With GGA-PBE, we obtain for VMo2N3 (Pmn21) a magnetization M of 0.00 μB per atom.
With r²SCAN, we obtain for EuNiIr (Imma) a density of 13.08 g/cm^3, a signed distance to the hull of all other phases (positive above) of -15 meV per atom, a cohesive energy of 5.08 eV atom⁻¹ and an electronic DOS g(EF) of 1.12 per eV per atom.
With r²SCAN, we obtain for double perovskite barium ytterbium niobate (remark: the magnetic order is undecided) a magnetization M of 0.10 μB per atom.
With r²SCAN+rVV10, we obtain for Cs3YV2O8 (P-3m1) a density of 4.54 g/cm^3, a signed distance to the hull of all other phases (positive above) of -24 meV per atom and a cohesive energy of 5.65 eV atom⁻¹.